Computed values

We ran r2SCAN+rVV10 on SiH(NMe2)3 adsorbed on hydroxylated monoclinic HfO2(-111), with 2.3 terminal OH, 2.3 bridging OH and 2.3 H2O per nm² (molecular adsorption, coverage 0.76 nm⁻²) (remark: not checked against measurements) and found that its binding energy to the surface (negative if bound) is -0.99 eV.
We ran PBEsol ΔSCF on r2SCAN+rVV10 geometries on a Si atom (bonded to 3 C and Cl) of intact adsorbed SiMe3Cl on monoclinic ZrO₂(1̄11) hydroxylated to 4.5 bridged OH groups/nm² (at a coverage of 0.75/nm²) (remark: its lab check passed, but had no case like this; at best metastable, as a reacted form is lower) and found that its binding energy Eb of the silicon 2p3/2 level with respect to the vacuum level of the surface without adsorbates (calibrated to one measured line) is 106.35 eV.
We ran transition-state theory on rev-vdW-DF2//r2SCAN+rVV10 on the reaction MeOH → OMe* + H* (dissociative adsorption) on (2×1) oxygen-covered Mo(110) surface at half-monolayer coverage in threefold sites (1.12 nm² simulation cell) (remark: r2SCAN+rVV10 missed its lab check on barriers) and found that its log10 of the surface reaction rate constant in s⁻¹, starting from the adsorbed state, at 100 °C is 10.3, its log10 of the surface reaction rate constant in s⁻¹, starting from the adsorbed state, at 200 °C is 10.9, its log10 of the surface reaction rate constant in s⁻¹, starting from the adsorbed state, at 300 °C is 11.2 and its log10 of the surface reaction rate constant in s⁻¹, starting from the adsorbed state, at 400 °C is 11.5.
When Al₅Mo (R3̄c, no. 167) (off-stoichiometric, +0.2 at.% Al) is calculated with PBEsol + transition-state theory with r2SCAN vibrations (remark: the same calculation in r2SCAN missed its lab check on diffusion in compounds; a lower path may exist), the local Arrhenius slope −kB ∂ln D/∂(1/T) at 300 °C for net-transport, non-tracer D of whole formula units within the basal plane is 4.12 eV, the lg(D⊥c/(cm²/s)) for net, non-tracer transport of complete formula units, T = 100 °C is -57.7, the lg(D⊥c/(cm²/s)) for net, non-tracer transport of complete formula units, T = 300 °C is -38.3 and the lg(D⊥c/(cm²/s)) for net, non-tracer transport of complete formula units, T = 400 °C is -32.9.
When a Si atom (in C4H12NSi; bonded to 2 H and N, and to O of the surface) of the adsorbed product of the step O-H* + SiH2(NEt2)2 → O-SiH2(NEt2)* + HNEt2 on hydroxylated α-Al₂O₃(0001) slab carrying 15.3 bridging OH groups per square nanometer of surface (at a coverage of 0.73/nm²) is calculated with r2SCAN+rVV10 (remark: the product may have lower forms), the Si–H bond length is 1.49 Å, the Si–N bond length is 1.74 Å, the Si–O(surf) bond length is 1.63 Å and the Δz above the uppermost heavy atom of the adsorbate-free surface is 1.7 Å.
When O absorbed interstitially just beneath the IrAl(110) surface with Al/Ir termination (O in its lowest-energy position at depths up to 2.15 Å, 2.0 atoms nm⁻²) is calculated with rev-vdW-DF2 (remark: this method missed its lab check on pure metals), the E_abs (O reference: H₂O(g) − H₂(g), exothermic if < 0) is 2.99 eV and the relative energy (on-surface oxygen taken as zero) is 3.39 eV.
When an O atom (bonded to 1 In and 2 Ga; 3.92 Å from the defect) at interstitial H (charge +1; as a hydroxyl; nearest metals Ga at 2.5 Å, In at 2.7 Å, Zn at 2.7 Å, In at 2.9 Å and Ga at 2.9 Å) in amorphous InGaZnO_x (In/Ga/Zn molar ratio 1/2/1) is calculated with r2SCAN (remark: such values missed their lab check; a learned potential made the glass), the C_Q(¹⁷O) is 5.93 MHz and the electric field gradient asymmetry parameter is 0.17.
We ran B2GP-PLYP-D3(BJ)//ωB97X-D3(BJ) on gaseous AlF3 (name: aluminium trifluoride) (remark: not checked against measurements) and found that its vertical first electron affinity is 0.16 eV, its adiabatic electron affinity Eea is 0.92 eV and its E(neutral) − E(anion) at the anion's equilibrium geometry is 2.12 eV.
We ran r2SCAN on an O atom (bonded to 2 In, 1 Ga and 1 Zn; 3.00 Å from the defect) at interstitial H (charge -1; as a hydroxyl; nearest metals In at 2.6 Å, Zn at 2.7 Å, In at 2.7 Å, In at 2.7 Å and In at 2.8 Å) in amorphous InGaZnO_x (In/Ga/Zn molar ratio 2/1/2) (remark: not checked against measurements; a learned potential made the glass; it may ionize in a larger cell; metals trap two of the electrons, and in HSE06 such forms are almost never as stable as charge +1; includes a lasting rearrangement of the glass; without the cell's charged background, about 0.2 eV higher per unit of positive charge; with the core hole its sign may differ) and found that its initial-state O 1s core-level shift (CLS) from the mean O binding energy in the defect-free film is -0.10 eV and its change in the atom's initial-state O 1s binding energy on introducing the defect is -0.06 eV.
We ran LAK + Boltzmann transport with a constant mean free path on WTe2 (Pmn21) (r2SCAN structure, axes a < b < c) (remark: the same calculation in r2SCAN missed its lab check; without dispersion, so weakly bound layers or chains may lie too far apart; its Fermi surface is small, so slight doping could change this greatly; so anisotropic that a polycrystal's value can lie far from the mean) and found that its normal Hall coefficient at 295 K (low field along a, negative for n-type conduction) is -4.29 ×10⁻¹⁰ m³/C, its ordinary RH (B ∥ b, B → 0, 295 K) is -84.4 ×10⁻¹⁰ m³/C, its 295 K low-field ordinary Hall coefficient (B along c, electrons negative, holes positive) is -54.2 ×10⁻¹⁰ m³/C and its ordinary RH at 295 K (low-field limit, directional average, negative if electron-like) is -47.6 ×10⁻¹⁰ m³/C.
When a Zr atom (bonded to 4 Cl, and to O and Ir of the surface) of intact adsorbed ZrCl4 on O-covered Ir(111) (0.25 ML, fcc sites, 2×2) (at a coverage of 0.98/nm²) is calculated with PBEsol ΔSCF on r2SCAN+rVV10 geometries (remark: not checked against measurements; less sure for a transition metal in a compound), the Zr 3d5/2 binding energy shift relative to Zr bonded to 4 Cl in gas-phase ZrCl₄, with the work function of the adsorbate-free surface added is -2.48 eV.
We ran r2SCAN with HSE06 band edges + a hydrogenic model with r2SCAN's band mass on an aluminum interstitial in ZnSe (remark: a lower state may be missing; the host's gap may be too narrow; the guest may have taken a host atom's site) and found that its charge-state transition level (+/0) referenced to the VBM is 2.40 eV and its charge-state transition level (+/0) under the CBM is 0.02 eV.
When the gas-phase dissociative ionization e⁻ + BMe2(StBu) → BMe(StBu) + CH3⁺ + 2 e⁻ is calculated with r2SCAN-D4//ωB97X-D3(BJ) (remark: not checked against measurements), the thermodynamic threshold (T = 0 K) is 13.95 eV.
We ran r2SCAN with half a core hole on a hydroxyl's O at interstitial H (charge +1) in amorphous InGaZnO_x (In/Ga/Zn molar ratio 1/3/6) (remark: such values missed their lab check; a learned potential made the glass; some sites aren't minima in HSE06; some sites include a lasting rearrangement of the glass) and found that its O K-edge XANES centroid over 528–548 eV, mean of the 3 sites coordinated to 1 In and 2 Zn, with 1 eV broadening and energies calibrated to the measured ZnO peak is 540.08 eV, its center of gravity of the O K-edge absorption from 528 to 548 eV (mean of the 3 sites coordinated to 3 Zn, 1 eV broadening, energy scale calibrated to the measured ZnO peak) is 540.16 eV, its O K-edge XANES onset energy shift with respect to the same atom in the defect-free host, 15-site average is 2.09 eV, its minimum signed shift among 15 sites of the O K-edge NEXAFS onset from that of the same atom in the defect-free cell is 1.04 eV, its shift in the O K-edge onset energy relative to the same atom in the defect-free structure, highest value among 15 sites is 2.58 eV and its 1σ dispersion of the change in onset position of the oxygen K absorption edge over 15 sites is 0.42 eV.
We ran r2SCAN+rVV10 on Sr-Hf co-doped wurtzite GaN with 4.17% Sr and 4.17% Hf on the cation sites (cell and ions relaxed to zero stress, single Ga₄₄Sr₂Hf₂N₄₈ SQS cell) and found that its volume per cation site is 23.52 Å^3, its unit-cell c/a ratio is 1.617 and its ⟨u⟩ is 0.3786.
We ran r2SCAN+rVV10 on the reaction C4H10N* → C4H9* + HN* at a full inhibitor layer of butylamine (bound by BuNH2 → C4H10N* + ½ H2; 6.1 per nm²) on bare Cu(111) (1.48 nm² cell) (remark: this method missed its lab check on layers' densities and losses) and found that its reaction barrier is 2.13 eV.
When a Zn atom (bonded to 4 O at 1.91 to 2.08 Å) (the 2nd highest in coupling of 3 such) in amorphous InGaZnO_x (In/Ga/Zn molar ratio 2/2/1) (melt-quench model no. 1, without defects) is calculated with r2SCAN with semicore states (remark: such values missed their lab check; a learned potential made the glass; the sign means little, as η is near 1), the C_Q(⁶⁷Zn) is -22.3 MHz.
We ran rev-vdW-DF2 with HSE06 band edges on a ruthenium interstitial in 4H-SiC (atoms exchanged with reservoirs of the pure elements) (remark: a lower state may be missing; not checked against measurements) and found that its defect formation energy with EF halfway between the VBM and CBM is 7.35 eV and its equilibrium charge state for a mid-gap Fermi level is 2 e.
We ran rev-vdW-DF2 on the reaction CH3NC(CH3)NCH* → CH3CNCH3* + HCN* on Ru(10-11) and found that its d(N–C) at the transition state for the bond being cleaved is 1.92 Å, its ν‡ (magnitude of the imaginary frequency, fixed slab) is 396 cm^-1, its net adsorbate charge at the transition state from Bader analysis is -1.01 e and its ZPE difference between transition state and initial state is -0.09 eV.
We ran B2GP-PLYP-D3(BJ)//ωB97X-D3(BJ) on gaseous AgBr (name: silver monobromide) (remark: includes a large, rough spin-orbit shift) and found that its IP_vert is 9.36 eV.
When an iron interstitial in AlN (1E20 defects/cc, defect charge +2, free-carrier scattering off) is calculated with PBEsol (partly with r2SCAN force constants) + T-matrix and Boltzmann transport (remark: the same calculation in r2SCAN missed its lab check on dopants that give free carriers; the defect's scattering is probably a little low), the average phonon-defect scattering rate at 2 THz is 0.88 ns⁻¹, the average phonon-defect scattering rate at 3 THz is 4.8 ns⁻¹, the average phonon-defect scattering rate at 4 THz is 16 ns⁻¹, the average phonon-defect scattering rate at 6 THz is 83 ns⁻¹, the average phonon-defect scattering rate at 8 THz is 120 ns⁻¹ and the average phonon-defect scattering rate at 12 THz is 150 ns⁻¹.
When a bilayer of WSSe (Se-W-S from the bottom) on MoSSe (S-Mo-Se from the bottom) in AbA CaC stacking (anion positions in capital letters, lowest plane first, strained to remove the lattice mismatch) is calculated with HSE06 on r2SCAN+rVV10 geometries (remark: not checked against measurements), the zone-center VBM energy with the top-side vacuum level set to zero is -6.110 eV, the layer 1 contribution to the VBM (layers counted from the bottom) is 33 %, the layer 2 contribution to the VBM (layers counted from the bottom) is 67 %, the CB edge position (K point) vs. top vacuum level is -4.325 eV, the CBM weight on layer 1 from the bottom is 100 % and the CBM weight on layer 2 from the bottom is 0.00 %.
When Ca-doped wurtzite ZnO with Ca on 8.33% of cation sites (cell and ions relaxed to zero stress, single Zn₄₄Ca₄O₄₈ SQS cell) is calculated with HSE06 (remark: not checked against measurements), the c-axis longitudinal speed of sound under open-circuit conditions is 6.24 km s⁻¹.
We ran rev-vdW-DF2 on ScI₃* + Al* → ScI₂* + AlI* on the Al/Sc-terminated Al₃Sc(111) surface (remark: this method puts whole depositions too far uphill) and found that its ΔE of reaction with adsorbates at infinite separation is 0.89 eV.
We ran r2SCAN+rVV10 on an orthorhombic (Pca2_1) Hf₀.₅Zr₀.₅O₂(001) ferroelectric capacitor with Mo(110) electrodes at zero bias (8 cation planes thick, ordered alloy, bcc Mo strained to fit the film, abrupt single-domain model, polarization counted from cubic fluorite, with 1/2 O added for each outermost cation at its top interface, polarized toward the top interface, planes counted from the interface that the polarization points away from) (remark: not checked against measurements) and found that its avg. cation Bader charge, cation plane no. 7 is 2.66 e and its avg. cation Bader charge, cation plane no. 8 is 2.45 e.
We ran HSE06 on r2SCAN geometries on a Ga atom (bonded to 4 O; 2.37 Å from the defect) at an O vacancy holding one H (charge -1; as H on metal; the missing O was bonded to 1 In, 1 Ga and 2 Zn; nearest metals Zn at 1.4 Å, Ga at 1.6 Å, Zn at 2.3 Å, In at 2.4 Å and Ga at 3.4 Å) in amorphous InGaZnO_x (In/Ga/Zn molar ratio 1/3/2) (remark: such values missed their lab check; a learned potential made the glass; it may ionize in a larger cell; metals trap two of the electrons, and in HSE06 such forms are almost never as stable as charge +1) and found that its NQCC C_Q for Ga-71 is -26.3 MHz.
We ran HSE06 on a lithium–nitrogen defect pair (Li_{Zn}–N_{O}) in InGaZnO₄ (P2/m, no. 10) (Ga and Zn ordered in rows, charge +3, spin 1/2, on the O site with 2 Ga and 2 Zn at a mean 1.99 Å, about C1 symmetry, nucleus: N with 2 O at 1.32 to 1.38 Å and 1 Li at 1.86 Å, part of the defect and with the most spin) and found that its smallest-magnitude principal value of the ¹⁴N hyperfine tensor is -0.17 MHz, its ¹⁴N A-tensor eigenvalue of intermediate magnitude is 1.48 MHz, its largest-magnitude principal component of the nitrogen-14 hyperfine interaction is 119 MHz and its core-polarization contribution to the ¹⁴N isotropic hyperfine coupling constant is -38.4 MHz.
When an O atom (bonded to 2 In and 2 Ga at 1.87 to 2.50 Å) in amorphous In-Ga-Zn oxide (In:Ga:Zn = 1:1:2) (defect-free, quenched sample 1) is calculated with r2SCAN with semicore states (remark: such values missed their lab check; a learned potential made the glass), the C_Q(¹⁷O) is 4.19 MHz.
We ran HSE06 (relaxed in HSE06) on interstitial H in amorphous In-Zn oxide (In:Zn = 2:1) (168-atom sample no. 1) (remark: a learned potential made the glass; not checked against measurements; the RPA puts such levels lower in energy) and found that its position of the (+1/-1) defect level below the bottom of the conduction band (energetically most favourable site for each charge, hydride centres only at -1) is -1.23 eV and its (+1/-1) charge transition level below the conduction band minimum, between the most stable site of each charge state is -0.56 eV.
When wz-Zn₀.₆₇Mg₀.₃₃O alloyed with S at an anion fraction of 2.08% (cell and ions relaxed to zero stress, single Zn₃₂Mg₁₆O₄₇S SQS cell) is calculated with HSE06 (remark: not checked against measurements), the a-axis lattice constant is 3.267 Å and the c-axis lattice parameter is 5.201 Å.
When alpha-ThSi2-type LaSi₂ (grain-boundary-free, perfectly rough surfaces (p = 0), orientationally averaged) is calculated with RPBE + a Boltzmann size-effect model (remark: not checked against measurements; its bulk resistivity comes from a calculation that missed its lab check), the resistivity at 295 K for a film thickness of 5 nm is 38.8 uOhm cm, the resistivity at 295 K for a film thickness of 10 nm is 31.8 uOhm cm, the resistivity at 295 K for a film thickness of 20 nm is 28.3 uOhm cm and the resistivity at 295 K for a film thickness of 50 nm is 26.3 uOhm cm.
We ran RPBE on rescaled rev-vdW-DF2 geometries on I in place of one Si atom 2.1 Å below the Sc-terminated ScSi(010) surface (axes c < a < b) (remark: the same calculation in rev-vdW-DF2 missed its lab check on pure metals) and found that its E_sub (I from HI(g) − ½H₂(g), Si to Si(s)) is 2.29 eV and its segregation energy relative to the equivalent site 5.4 Å below the surface (negative if this site is favored) is -0.42 eV.